Computed values

At the r²SCAN level, CrP₂O₇ (P2₁) shows a largest atomic moment of 1.71 μB, a magnetisation of 0.19 T and a lead of parallel spins over the best other order of 5 meV per magnetic atom. At the r²SCAN, from the elastic constants level, K₂GeSe₃ (P1̄) shows a longitudinal sound speed of a polycrystal of 2.76 km/s, a shear sound speed of a polycrystal of 1.51 km/s and a Debye temperature from the elastic constants of 155 K. According to r²SCAN, MgHf₄N₅ (I4/m) has a root-mean-square Fermi velocity of 9.68 10⁵ m/s, a plasma frequency along a of 5.27 eV, a plasma frequency along b of 5.27 eV and a plasma frequency along c of 7.76 eV. At the r²SCAN+rVV10 level, Mg2CdS3 (Cmc21) (temperature: 300) shows a lattice thermal conductivity along c at 300 K by the Boltzmann equation in r2SCAN of 9.39 W/(m K).